vdW-DF2 run on Ni6In2SnSb (P-6m2), neutral Ni vacancy (next to 3 In, 5 Ni and 3 Sn), 30-atom cell, from the pure elements finished: formation energy = 0.3 eV
r²SCAN+SOC run on NiRh (I41/amd, no. 141), H_i^0 center, 36-atom supercell, Rh-rich conditions (remark: doubtful: it includes the strain energy of another functional's geometry) finished: formation energy = 0.2 eV